First-principles data

Calculations on Sb replacing Ge (SbGe) (site 1 of 5) in tin germanide SnGe [Cm] (1 in 15) with r2SCAN (remark: doubtful: it includes the strain energy of another functional's geometry) yield a substitution energy of 0.23 eV.

With r2SCAN+rVV10, we obtain for Ta replacing Cr (TaCr) in rubidium chromium chloride Rb3Cr2Cl9 [P63/mmc] (1 in 4) a substitution energy of 1.08 eV.

Calculations on Sb substituting for Se (site 2 of 4) in MoWSe4 [P-3m1] (1 in 24) with PBE+D3(BJ) yield a substitution energy of 2.17 eV.

With SevenNet-l3i5 (machine-learned potential), we obtain for Co replacing Pt (CoPt) in half-Heusler YPtBi (1 in 8) a substitution energy of 1.67 eV.

With SCAN, we obtain for Ga replacing Li (GaLi) in lithium antimonide LiSb [P4/mmm] (1 in 16) a substitution energy of 1.63 eV.

Calculations on Bi substituting for S in a sheet of In6TeSe3S2 (1 in 6) with PBEsol yield a substitution energy of 2.22 eV.

Calculations on Ga replacing Sn (GaSn) in SnSi2C3 [P3m1] (1 in 4) with PBE yield a substitution energy of -0.92 eV.

With PBE, we obtain for B replacing Si (BSi) (site 2 of 2) in GeSi5N8 [I-4] (1 in 20) a substitution energy of 2.89 eV.

Calculations on Br replacing S (BrS) (next to 3 Re) in MoRe3S4Te4 [R3m] (1 in 8) with PBE (remark: doubtful: it includes the strain energy of another functional's geometry) yield a substitution energy of 1.75 eV.

Calculations on P replacing C (PC) in titanium carbide TiC [P63/mmc] (1 in 16) with PET-OMat-S (machine-learned potential) yield a substitution energy of 0.46 eV.

Calculations on In replacing Ge (InGe) in Ge2As2Te5 [P-3m1] (1 in 8) with rev-vdW-DF2 (remark: doubtful) yield a substitution energy of -0.24 eV.

With PBEsol, we obtain for Zn replacing Ga (ZnGa) in gallium phosphide GaP [I-4m2] (under +2.4% of biaxial strain in the (001) plane, 1 in 16) a substitution energy of 0.84 eV.